First-principles data

Q: What does r2SCAN+rVV10 give for RuO4 adsorbed on a full inhibitor layer of (dimethylamino)dimethyl(octyl)silane (bound by SiMe2(nOct)(NMe2) → SiC12H28N* + ½ H2; 1.9 per nm²) on Ru(0001) (clean surface) (1.57 nm² periodic slab model) (remark: the adsorbed precursor is ionized, so this holds only at about one per cell; the inhibitors move aside, over an unknown barrier)?
A: The closest approach of the molecule's O to any inhibitor H atom is 2.22 Å, the height of the precursor's Ru relative to the undisturbed layer's topmost non-H atom is -4.2 Å and the net Bader charge on the adsorbed molecule is -0.73 e.

Task: estimate the r2SCAN+rVV10 result for W(CO)6 adsorbed on a full inhibitor layer of butanethiol (bound by BuSH → C4H9S* + ½ H2; 6.1 per nm²) on bare W(110) (1.48 nm² cell).
Answer: closest approach of the molecule's O to any inhibitor H atom 2.72 Å, height of the precursor's W relative to the undisturbed layer's topmost non-H atom 4.2 Å and net Bader charge on the adsorbed molecule -0.11 e

Q: What does r2SCAN+rVV10 give for Mo(CO)6 adsorbed on a full inhibitor layer of butanethiol (bound by BuSH → C4H9S* + ½ H2; 5.6 per nm²) on pristine (100) surface of TiN (1.78 nm² periodic slab model) (remark: its electronic state is in doubt; the reference layer relaxed to a lower form)?
A: The closest approach of the molecule's O to any inhibitor H atom is 2.52 Å, the height of the precursor's Mo relative to the undisturbed layer's topmost non-H atom is 4.0 Å and the net Bader charge on the adsorbed molecule is -0.02 e.

Task: estimate the r2SCAN+rVV10 result for dicarbonyl(cyclopentadienyl)cobalt adsorbed on a full inhibitor layer of butanethiol (bound by BuSH → C4H9S* + ½ H2; 6.1 per nm²), less one molecule per cell, on Cu(111) (clean surface) (1.48 nm² periodic slab model).
Answer: closest approach of the molecule's O to any inhibitor H atom 2.57 Å, height of the precursor's Co relative to the undisturbed layer's topmost non-H atom 1.6 Å and net Bader charge on the adsorbed molecule 0.00 e

Task: estimate the r2SCAN+rVV10 result for MoO2Cl2 adsorbed on a full inhibitor layer of butylphosphonic acid (bound by BuPO3H2 → PC4H10O3* + H*; 2.8 per nm²) on wurtzite CoO(0001) with 5.7 bridging OH per nm² (a model of native cobalt oxide) (1.40 nm² periodic slab model).
Answer: closest approach of the molecule's O to any inhibitor H atom 1.71 Å, closest approach of the molecule's Mo to any inhibitor O atom 2.11 Å, height of the precursor's Mo relative to the undisturbed layer's topmost non-H atom -2.2 Å and net Bader charge on the adsorbed molecule -0.17 e

Q: What does r2SCAN+rVV10 give for WOCl4 adsorbed on a full inhibitor layer of aniline (bound by aniline + OH* → C6H6N* + H2O; 4.5 per nm²), less one molecule per cell, on amorphous Al2O3 surface bearing 7.2 OH groups per nm² (1.11 nm² periodic slab model) (remark: one patch of a glass that a learned potential made; the slab has a lower form)?
A: The closest approach of the molecule's O to any inhibitor H atom is 2.12 Å, the shortest Cl–Al distance between the molecule and the surface (Cl in the molecule, Al in the surface) is 2.59 Å, the height of the precursor's W relative to the undisturbed layer's topmost non-H atom is -0.8 Å and the net Bader charge on the adsorbed molecule is -0.49 e.

Task: estimate the r2SCAN+rVV10 result for MoO2Cl2 adsorbed on a full inhibitor layer of butanethiol (bound by BuSH + OH* → C4H9S* + H2O; 5.8 per nm²), less one molecule per cell, on hydroxylated hexagonal La2O3(0001), with 10.0 OH per nm² (1.20 nm² cell) (remark: the slab has a lower form; the surface has many forms, and lower ones may exist).
Answer: closest approach of the molecule's O to any inhibitor H atom 2.47 Å, height of the precursor's Mo relative to the undisturbed layer's topmost non-H atom 0.7 Å and net Bader charge on the adsorbed molecule -0.01 e

Task: estimate the r2SCAN+rVV10 result for Si(NCO)4 adsorbed on a full inhibitor layer of aniline (bound by aniline → C6H6N* + ½ H2; 2.6 per nm²) on Mo(110) (clean surface) (1.54 nm² periodic slab model).
Answer: closest approach of the molecule's O to any inhibitor H atom 2.30 Å, height of the precursor's Si relative to the undisturbed layer's topmost non-H atom 3.8 Å and net Bader charge on the adsorbed molecule -0.04 e

Q: What does r2SCAN+rVV10 give for tricarbonyl(trimethylenemethane)ruthenium adsorbed on a full inhibitor layer of butanethiol (bound by BuSH → C4H9S* + H*; 0.7 per nm²) on dried a-SiO2 with strained, exposed Si sites and 1.4 free OH/nm² (1.45 nm² periodic slab model) (remark: one patch of a glass that a learned potential made; the slab has a lower form)?
A: The closest approach of the molecule's O to any inhibitor H atom is 2.18 Å, the height of the precursor's Ru relative to the undisturbed layer's topmost non-H atom is 1.4 Å and the net Bader charge on the adsorbed molecule is -0.01 e.

Q: What does r2SCAN+rVV10 give for tricarbonyl(trimethylenemethane)ruthenium adsorbed on a full inhibitor layer of aniline (bound by aniline → aniline*; 3.3 per nm²), less one molecule per cell, on F-terminated amorphous HfO2 (6.7 F nm⁻²) (1.19 nm² periodic slab model) (remark: one patch of a glass that a learned potential made; the slab has a lower form)?
A: The closest approach of the molecule's O to any inhibitor H atom is 2.31 Å, the height of the precursor's Ru relative to the undisturbed layer's topmost non-H atom is -0.5 Å and the net Bader charge on the adsorbed molecule is -0.01 e.